{"formula": "Ge(111) with a full layer of Br, one on each top Ge atom", "case": "etch step (*Ge)3GeBr + H2O(g) + H2O(g) → (*Ge)3Ge(OH) + HBr(g) + H2O(g) (H2O replacing Br, with a second H2O as the proton's relay), 1.25 nm² surface cell", "xc": "r²SCAN+rVV10", "germanium-oxygen distance in the transition-state geometry, for the bond that forms [Å]": 1.85, "oxygen-hydrogen distance in the transition-state geometry, for the bond that forms [Å]": 1.06, "bromine-hydrogen distance in the transition-state geometry, for the bond that forms [Å]": 1.95, "O–H distance at the saddle point, shorter of two bonds broken by the reaction [Å]": 1.05, "O-H distance at the transition state, a bond that the reaction breaks, longer of two [Å]": 1.46, "germanium-bromine distance in the transition-state geometry, for the bond that breaks [Å]": 3.12}